With r²SCAN, we obtain for V_O near the a-SiO2/a-InGaZnO4 interface (6.4 Å into the amorphous InGaZnO4 from interface 1) (remark: one site in one model; one charge is only metastable; the glass itself may hold the carrier; the defect moves or rebonds away from this site; a lower structure may be missing; the same calculation in HSE06 missed its lab check) a transition level above valence band of amorphous InGaZnO4 (+2/0) of 2.22 eV.

With PBEsol on HSE06 geometries, we obtain for the Y-Zr pair (YHf–ZrHf) in ferroelectric orthorhombic hafnium oxide (charge 0, spin 1/2, about C1 symmetry, nucleus: Zr with 7 O at 2.04 to 2.25 Å, part of the defect, 4.38 Å from the atom with the most spin) (remark: the electron may be partly the host's own; the sign means little, as η is near 1) a quadrupole coupling eQVzz/h of ⁹¹Zr of -16.6 MHz.

With HISS, we obtain for a Ge vacancy near the interface of HfO2 on Ge(001) (3.2 Å into the Ge from interface 1, the upper (001) face of Ge against HfO2, at a site bonded to 4 Ge) (remark: one site in one model; a metastable level in HSE06; includes a wider rearrangement of the stack; not converged with the cell's size; the same calculation in HSE06 missed its lab check) a transition level above valence band of Ge (0/-1) of 0.67 eV.

Calculations on an O atom (bonded to 3 In and 1 Ga; 2.42 Å from the defect) at interstitial H (charge -1; as H on metal; nearest metals Ga at 1.7 Å, In at 1.9 Å, In at 2.3 Å, Zn at 3.2 Å and Ga at 3.5 Å) in amorphous In-Ga-Zn oxide (In:Ga:Zn = 3:1:2) with r²SCAN (remark: such values missed their lab check; a learned potential made the glass; usually not the lowest form at this charge) yield a quadrupole coupling C_Q of ¹⁷O of -1.55 MHz and a field-gradient asymmetry η of 0.71.

With GGA-PBEsol, we obtain for rutile-phase TiO2 containing 2 Y and 1 Mo in place of Ti atoms per 16 formula units (lowest arrangement found, stress-free, space group P1, the ideal rutile cell's axes a ≤ b) (remark: not checked against measurements; the rutile cell is partly reconstructed; the rutile cell can't hold a distortion that may lower it; undoped rutile TiO2 comes out much too soft; includes local shifts around the defects) a mean polar displacement of Ti along a of 0.026 Å, a mean polar displacement of Ti along b of 0.009 Å and a mean polar displacement of Ti along c of 0.057 Å.

Calculations on H atom transfer from adsorbed CH3CH(CH3)NH2 to the Al-terminated NiAl(100) surface, leaving CH3CH(CH2)NH2* with rev-vdW-DF2 (remark: not checked against measurements) yield a reaction energy (each species adsorbed separately) of -0.78 eV.

With r2SCAN+rVV10, we obtain for the reaction Ga(C2H5)3(g) + NH2* → NH(Ga(C2H5)2)* + C2H6(g) (exchange with a surface group; the two bonds swap partners) at a surface Al atom on otherwise adsorbate-free AlN(10-10) surface (a neighbouring N bears H, 1.23 nm² cell) (remark: crowded by its periodic images) a zero-point correction to the activation barrier (from the adsorbed state) of -0.14 eV and a zero-point correction to the transition-state energy (relative to the separated reactants) of -0.07 eV.

Calculations on the reaction O-Ti(C5H5)(NMe2)2* + O3 → O-Ti(NMe2)2(C5H5O3)* (oxidant's insertion; following O-H* + TiCp(NMe2)3 → O-Ti(C5H5)(NMe2)2* + HNMe2; the grafted Ti is bonded to one O of the surface) on α-cristobalite SiO2(101) terminated by 4.9 non-geminal single silanol groups per nm² (1.63 nm² cell) with transition-state theory on HSE06-D3(BJ)//r2SCAN+rVV10 (remark: not checked against measurements; a higher saddle may lie on the way; one determinant describes ozone poorly) yield a log10 of the rate of crossing the barrier in s⁻¹ (from the gas at 1 Torr, per free site, 200 °C) of -0.5, a log10 of the rate of crossing the barrier in s⁻¹ (from the gas at 1 Torr, per free site, 300 °C) of -0.2 and a log10 of the rate of crossing the barrier in s⁻¹ (from the gas at 1 Torr, per free site, 400 °C) of 0.0.

Calculations on the reaction O-H* + TiCl4 → O-TiCl3* + HCl (first ligand exchange) on amorphous Al2O3 with 7.2 OH groups per square nanometer (1.11 nm² cell) with RPBE//r2SCAN+rVV10 (remark: not checked against measurements; one patch of a glass that a learned potential made; other bonds change too) yield a reaction energy (from the separated reactants to the separated products) of -0.23 eV, a reaction energy (from the separated reactants to the adsorbed products, before desorption) of -0.06 eV and a desorption energy of the gaseous product of -0.17 eV.

With r²SCAN, we obtain for an extra W atom in amorphous HfO2 (charge +4, mean over cells' lowest sites) (remark: this method missed its lab check; a learned potential made the glass) a distance from W to its nearest atom of 1.84 Å.

Calculations on rhodium deposition on rhodium (211) via thermal ALD half-cycles of Rh(acac)(1,5-cod) and CH3OH (doses: 10 Pa for 2 s then 100 Pa for 10 s, with 5 s purges, acac: acetylacetonate, cod: 1,5-cyclooctadiene) with a mean-field microkinetic model on RPBE//rev-vdW-DF2 (worse than guessing on published processes) (remark: this model missed its lab check; every site acts as a step edge in the model; the precursor already loosens a ligand as it lands; the model has no sink for the precursor's carbon, so any that stays limits growth; saturation is unsure, as dense layers rebuild the surface; no growth of Rh, with solid C favoured; that may be false, as this functional puts deposition too far uphill) yield a net Rh growth per cycle (100 °C) of 0.00 atoms/nm², a net Rh growth per cycle (200 °C) of 0.00 atoms/nm², a net Rh growth per cycle (300 °C) of 0.00 atoms/nm² and a net Rh growth per cycle (400 °C) of 0.00 atoms/nm².

With r²SCAN, we obtain for an O atom (bonded to 4 Zn; 3.18 Å from the defect) at an O vacancy holding one H (charge +1; as H on metal; the missing O was bonded to 1 Ga and 2 Zn; nearest metals Ga at 1.8 Å, Zn at 1.9 Å, Zn at 2.6 Å, Zn at 3.4 Å and Ga at 3.4 Å) in amorphous GaZnO_x (Ga/Zn = 1/2) (remark: not checked against measurements; a learned potential made the glass; without the cell's charged background, about 0.2 eV higher per unit of positive charge; with the core hole its sign may differ) an initial-state O 1s binding-energy shift (relative to its element's mean in the defect-free film) of -0.23 eV and an initial-state O 1s binding-energy shift (relative to the same atom without the defect) of 0.20 eV.